GaCr3O6 in I41/amd by HSE06 → net magnetic moment 0.0 μB per atom
Ta2InC in R-3m, (0001) surface by r2SCAN → work function 4.0 eV
Mg4AlTi7O16 in P-1 by r²SCAN+U → density 3.86 g/cm³, energy above competing phases 10 meV/atom
Mn6Pd7Ge5 in Imm2 by r2SCAN → net magnetic moment 1.3 μB per atom
MnTiO4 in P21212 by HSE06 → calculated least direct gap 2.92 eV
Li4HgCdSn2S8 in P1 by r²SCAN+rVV10 → shear modulus 12 GPa, Young's modulus 31 GPa
BaSc35As25S10 in Pmm2 by r2SCAN → bulk modulus 89 GPa
Y6Ni23 in Fm-3m, compare: mixture by RPBE against the same mixture relaxed again → energy in RPBE above the mixture of its competing phases 44 meV per atom
Al2WO6(100) in Pnma by r2SCAN → ionization potential 8.4 eV
B2TeO6 in P-1 by HSE06 → calculated band gap 5.1 eV
TiNb10VB24 in P-6m2 by r2SCAN → calculated band gap 0.0 eV
RhPtP in F-43m, (100) surface by r2SCAN → work function 5.2 eV